First-principles data

According to GGA-PBEsol, ordered Sn0.125Si0.875 (#121) has an orientationally averaged effective hole mass (harmonic average) of 0.195 m_0.
According to GGA-PBEsol, the scandium gallium niobium oxide ScGaNb2O8 (#21) (remark: doubtful) has an orientationally averaged effective hole mass (harmonic average) of 7.011 m_0.
At the DFT-LDA level, rock-salt rubidium bromide (#225) (uniaxial strain ε = -3% along [001]) shows an orientationally averaged effective hole mass (harmonic average) of 1.204 m_0.
At the GGA-PBEsol level, Hf2Zr2SnS10 (P-3m1) shows an orientationally averaged effective hole mass (harmonic average) of 0.670 m_0.
According to GGA-PBEsol, a 2D slab of ordered In0.5Ga0.5Te (remark: doubtful) has an orientationally averaged effective hole mass (harmonic average) of 0.236 m_0.
According to r²SCAN, CdIn2Se4 (P-42m) (+1% biaxial strain in the (001) plane) (remark: doubtful) has an orientationally averaged effective hole mass (harmonic average) of 0.429 m_0.
At the DFT-LDA level, ordered Sn0.25Ge0.75O2 (#12) shows an orientationally averaged effective hole mass (harmonic average) of 1.305 m_0.
At the GGA-PBE level, LaTaO4 (P-4m2) (at 4.5 GPa) shows an orientationally averaged effective hole mass (harmonic average) of 2.551 m_0.